DFT results

| Formula | System | Method | Remark | Result |
|---|---|---|---|---|
| CH3 adsorbed on Ir(211) | - | optB88-vdW//rev-vdW-DF2 | the same calculation in rev-vdW-DF2 missed its lab check | adsorption energy (negative if bound) -2.60 eV; formation energy (against CH4(g) and H2(g)) -0.19 eV |
| PF3 adsorbed on Ni-terminated δ-Ni2Si(100) (axes b < a < c) | - | rev-vdW-DF2 | this method missed its lab check | adsorption energy (negative if bound) -1.64 eV; formation energy (against HF(g), PH3(g) and H2(g)) -3.04 eV |
| NbCl5/α-cristobalite SiO2(101), single-silanol density 4.9 nm⁻² | molecular adsorption, coverage 0.61 nm⁻² | RPBE-D3//r2SCAN+rVV10 | the same calculation in r2SCAN+rVV10 missed its lab check | adsorption energy (negative if bound) -0.75 eV |
| NiCp2 adsorbed on bare W(110) | molecular adsorption, coverage 0.88 nm⁻² | rev-vdW-DF2 | the same calculation in r2SCAN+rVV10 missed its lab check; partly dissociated, with a bond stretched by over 18% | adsorption energy (negative if bound) -5.15 eV |
| C2H2 adsorbed on Si(100)-(2×1), with one H on each dimer atom | coverage 0.85 per nm², intact | RPBE-D3//r2SCAN+rVV10 | not checked against measurements; at best metastable, as a reacted form is lower in r2SCAN+rVV10 | adsorption energy (negative if bound) -0.14 eV |
| adsorbed CF3 on clean Pnma NiSi(010), with b the shortest cell edge | molecular adsorption, coverage 0.89 nm⁻² | vdW-DF2 | not checked against measurements; the thin slab distorts; the surface is metastable, as it has a lower form; at best metastable, as a reacted form is lower in r2SCAN+rVV10 | adsorption energy (negative if bound) -2.32 eV |
| EtSH adsorbed on GaN(0001), with OH on three in four of the top Ga atoms and H2O on the rest | molecular adsorption, coverage 0.95 nm⁻² | RPBE-D3//r2SCAN+rVV10 | not checked against measurements; the slab has an unscreened polarization field; the surface is metastable, as it has a lower form | adsorption energy (negative if bound) -0.49 eV |
| SiH2 adsorbed on a free monolayer of MoS2 | coverage 0.72 per nm², intact | ωB97M-V//r2SCAN+rVV10 | not checked against measurements | adsorption energy (negative if bound) -0.85 eV |
| tricarbonyl(2,3-dimethylbutadiene)ruthenium adsorbed on β-Si3N4(0001) with 6.0 NH2 and 6.0 NH per nm² | molecular adsorption, coverage 0.67 nm⁻² | ωB97M-V//r2SCAN+rVV10 | not checked against measurements | adsorption energy (negative if bound) -0.64 eV |
| MoF4* on the Mo/N-terminated β-Mo2N(001) surface | - | optB88-vdW//rev-vdW-DF2 | the same calculation in rev-vdW-DF2 missed its lab check | adsorption energy (negative if bound) -5.39 eV; formation energy (against Mo(s), HF(g) and H2(g)) -5.41 eV |
| MgCp2 adsorbed on 4H-SiC(0001), with one OH on each top Si atom | molecular adsorption, coverage 1.02 nm⁻² | RPBE-D3//r2SCAN+rVV10 | not checked against measurements; an idealized termination | adsorption energy (negative if bound) -0.47 eV |
| SiH3(NiPr2) adsorbed on bare Ta(110) | coverage 0.81 per nm², intact | rev-vdW-DF2 | the same calculation in r2SCAN+rVV10 missed its lab check; at best metastable, as a reacted form is lower in r2SCAN+rVV10 | adsorption energy (negative if bound) -2.45 eV |